Sn2GeSi (Pmm2), +0.75% biaxial strain in the (001) plane | r2SCAN-L | V/N: 28.3 Å3/atom
W4Mo3 (R-3m) | r2SCAN | density ρ: 15.38 g/cc | mean NN distance: 2.734 Å | lattice parameter along the a axis: 4.472 Å | c: 19.14 Å | average distance from the W site to its 14 nearest neighbors: 2.919 Å
ScSbSe (P4/nmm), +3% uniaxial strain along [001] | MACE-MPA-0 (machine-learned potential) | lowest zone-center optical phonon frequency (negative if imaginary): 52.42 cm^-1
Be3ZnSe4 (P-43m) | PET-OMat-S (machine-learned potential) | V/N: 18.9 Å3/atom
Nb2N (P4_2/mnm) | WC | V/N: 13.6 Å3/atom
BaMgOPo (P6_3mc) | PET-MAD-S 1.6 (machine-learned potential) | lowest zone-center optical phonon frequency (negative if imaginary): 41.16 cm^-1
NaTl2AlF6 (Fm-3m) | BLYP | bulk modulus B: 41 GPa
MgTiRhAl (F-43m) | mTASK | electron band mass: 1.49 m₀
IrPdAl4 (C2/m) | r2SCAN | V/N: 14.4 Å3/atom
NaBaSb (F-43m) | vdW-DF-C09 | computed smallest direct gap: 1.798 eV
Ru2Pt3 (R-3m) | HSE06 | computed band gap: 0.00 eV
Au5Tl (Cmmm) | r2SCAN | ΔHf: 0.06 eV atom⁻¹